Compound & Symmetry & Case & Functional & Remark & E$_{form}$ [eV] \\
\hline
Au1 C1 Ti3 & #221 & neutral titanium vacancy (VTi), 40-atom cell, from the pure elements & r²SCAN+SOC & doubtful & 3.74 \\
Au3 In2 Pt1 & #12 & neutral indium vacancy (VIn) (6-fold site), 36-atom cell, from the pure elements & HSE & doubtful: it includes the strain energy of another functional's geometry & 1.34 \\
Hf2 Nb1 S10 Zr2 & #164 & neutral zirconium vacancy (VZr), 45-atom cell, from the pure elements & rVV10 & doubtful: the cells may differ in a second way, such as a distortion that only some of them made, so their differences needn't come from the stated change & 7.01 \\
Cl6 Ir1 Li1 Na2 & #146 & neutral chlorine vacancy (VCl) (site 1 of 2), 40-atom cell, from the pure elements & LDA & doubtful: it includes the strain energy of another functional's geometry & 3.45 \\
Cu6 Ga1 In1 & #187 & neutral gallium antisite on the copper site (GaCu) (site 2 of 2), 24-atom cell, from the pure elements & BEEF-vdW & doubtful: it includes the strain energy of another functional's geometry & 0.31 \\
Cd1 Pb1 S3 Sn1 & #156 & neutral cadmium antisite on the tin site (CdSn), 24-atom cell, from the pure elements & HSE & - & -0.51 \\
UV2O6 & P-31m & neutral Kr interstitial, 27-atom cell, from the pure elements & r²SCAN & doubtful: it includes the strain energy of another functional's geometry & 6.26 \\
Ba2MgZn3Al4 & P-4m2 & neutral Zn vacancy (5-fold site), 30-atom cell, from the pure elements & HSE & doubtful: it includes the strain energy of another functional's geometry & 1.39 \\
B1 N2 Zr4 & #11 & neutral nitrogen vacancy (VN), 28-atom cell, from the pure elements & GGA-PBEsol & doubtful: it relaxed to a cell whose proportions differ from the given one's by over 8% & 4.26 \\
Co4 Pt2 Ta1 Ti1 & #25 & neutral cobalt antisite on the platinum site (CoPt) (next to 6 Co, 2 Pt and 4 Ta), 32-atom cell, from the pure elements & MACE-MPA-0 (machine-learned potential) & - & 0.66 \\
Mo1 Nb10 & #12 & neutral oxygen at an interstitial site ($\mathrm{O_{i}}$), 33-atom cell, Nb-rich & GGA-PBEsol & - & -3.64 \\
Al2 Cu4 Sc1 Ti1 & #70 & neutral scandium antisite on the aluminum site (ScAl), 32-atom cell, from the pure elements & PET-MAD-S 1.6 (machine-learned potential) & - & 1.44 \\
Ge2 N4 Sn1 & #122 & neutral tin antisite on the germanium site (SnGe), 28-atom cell, from the pure elements & r²SCAN+rVV10 & - & 0.91 \\
Cd5 Hg1 Te6 & #1 & neutral mercury antisite on the tellurium site (HgTe) (site 1 of 6), 24-atom cell, from the pure elements & PET-OMat-S (machine-learned potential) & - & 2.32 \\
K2NaGaI4 & P2/m & neutral Ga-on-I antisite (next to 2 Ga, 3 K and 1 Na), 32-atom cell, from the pure elements & LDA & doubtful: it includes the strain energy of another functional's geometry & 4.97 \\
Co1 Ge2 La2 & #12 & neutral cobalt antisite on the germanium site (CoGe) (9-fold site), 30-atom cell, from the pure elements & SevenNet-0 (machine-learned potential) & - & 2.02 \\